First-principles data

a-InZnO (In:Zn = 1:3), O atom (bonded to 1 In and 3 Zn; 3.40 Å from the defect) at interstitial H (charge -1; as H on metal; nearest metals In at 1.8 Å, Zn at 2.5 Å, Zn at 2.6 Å, Zn at 2.7 Å and Zn at 3.2 Å) by r2SCAN meta-GGA (remark: not checked against measurements; a learned potential made the glass; usually not the lowest form at this charge; without the cell's charged background, about 0.2 eV higher per unit of positive charge; with the core hole its sign may differ) => initial-state ΔBE(O 1s) vs. the O mean in the defect-free film -0.32 eV, O 1s binding energy shift in the initial-state approximation, relative to the same atom without the defect 0.07 eV
hexagonal lanthanum sesquioxide, lanthanum-site manganese (Mn_La), charge +1, spin 3/2, about Cs symmetry, nucleus: Mn with 4 O at 1.76 to 1.83 Å, part of the defect and with the most spin by DD-PBE0 on HSE06 geometries (remark: not checked against measurements; this charge is never the stable one) => nuclear quadrupole coupling constant of ⁵⁵Mn 71.5 MHz
trimolybdenum silicide (Pm3̄n, #223), silver diffusion via vacancies, Mo-site substitutional–vacancy pair, vacancy also on the Mo site by optB86b-vdW on r2SCAN geometries (remark: not checked against measurements) => solute–vacancy binding energy (positive = attractive) 1.47 eV
amorphous Na2Si2O5, one He atom, at one cell's bottleneck, in a ring of 2 Na, 4 Si and 6 O atoms, centred 1.56 Å from the nearest atom of the undisturbed glass, closest contact He to Na 2.22 Å by PBE0-D3(BJ) on r2SCAN+rVV10 geometries (remark: not checked against measurements; a learned potential made the glass; bonds of the glass change) => permeation barrier (highest point on the lowest-barrier path through the glass, relative to the free gas) 0.63 eV, diffusion activation energy E_D (maximum along the most favourable pathway through the glass, measured from the most stable site) 0.65 eV
alpha-cristobalite SiO₂ (101) surface, single silanol coverage 4.9 /nm², reaction O-Sb(NMe2)2* + H → O-Sb(NMe2)* + HNMe2 (ligand's removal by a hydrogen atom; following O-H* + Sb(NMe2)3 → O-Sb(NMe2)2* + HNMe2; the grafted Sb is bonded to one O of the surface), 1.63 nm² simulation cell by RPBE//r2SCAN+rVV10 (remark: not checked against measurements) => energy of reaction between isolated reactants and isolated products -1.99 eV
scission of the In-N bond in [In(OH)₃-NH₂]⁻ (a model cluster for InN in alkaline media) by HF₂⁻ in aqueous solution, 3 additional explicit waters, etchant concentration 1 mol/L, via initial coordination of the entering group to the metal by ωB97M-V/SMD//B3LYP-D4 (remark: this method missed its lab check; continuum solvation is poor at so high a charge; includes the metal's uptake of water; the metal may hold too few waters) => Gibbs free energy of the first intermediate (bond intact, new non-water ligand on the metal) relative to the separated reactants at 25 °C -70.8 kJ/mol
bare α-Al2O3(0001), S atom (in F3S; bonded to 3 F, and to O of the surface) of reacted SF4 (split into F3S (on O) and F (on Al)), coverage 0.73 per nm² by PBEsol ΔSCF on r2SCAN+rVV10 geometries (remark: its lab check passed, but had no case like this; other products may be lower; less sure, as electrons probably drifted into a level that the hole pulls down; functionals disagree widely) => S 2p3/2 binding energy (referenced to the vacuum level of the adsorbate-free surface, calibrated to one measured line) 174.54 eV
β-Ga2O3 (C2/m) with I on 5.56% of the O sites (3.2×10²¹ cm⁻³), periodic array of neutral dopants, site beside 3 Ga (1 of them tetrahedral), at the undoped r2SCAN lattice, no spin-orbit coupling by LAK on r2SCAN geometries (remark: the same calculation in HSE06 missed its lab check) => computed bandgap shift of the undoped host with the same number of added electrons and a uniform compensating background -0.023 eV, shift of the absorption edge to higher energy in the dopant-free host with the same number of extra electrons in jellium 1.880 eV, optical mass of the pristine host at the same free-electron density with compensating jellium 0.585 mₑ, bare free-carrier plasmon energy of the impurity-free host with the same number of added electrons in jellium 2.73 eV